Computed values

Task: estimate the r2SCAN result for the (10-11) facet of hexagonal close-packed Ti (film thickness 11.0 Å).
Answer: work function φ 3.93 eV
When Ti (P63/mmc) is measured, the work function is 4.33 eV (clean surface in vacuum).

Q: What does PBEsol give for the (001) facet of VAl12 (Im-3) (film thickness 3.8 Å)?
A: The work function φ is 4.19 eV.

Task: estimate the r2SCAN+SOC result for the (010) surface of Zr3Ti2TaN6 (C2/m) (9.4 Å film).
Answer: work function φ 2.67 eV

Q: What does PBEsol give for the (110) facet of Hf2FeCu (P4/mmm) (film thickness 4.4 Å)?
A: The work function φ is 3.96 eV.

Q: What does r2SCAN give for the (100) facet of YRuSb2 (P4/nmm) (film thickness 13.0 Å)?
A: The work function φ is 4.00 eV.

Task: estimate the PBEsol result for the (10-10) facet of HfPdSi (P-62m) (film thickness 7.6 Å).
Answer: work function φ 4.20 eV

Q: What does PBEsol give for the (100) facet of BaPtNiAl5 (Imm2) (film thickness 10.3 Å)?
A: The work function φ is 3.85 eV.

Task: estimate the HSE06+D3(BJ) result for a sheet of FeTaTe3 (P21/m) (2 layers) (remark: doubtful).
Answer: work function φ 4.80 eV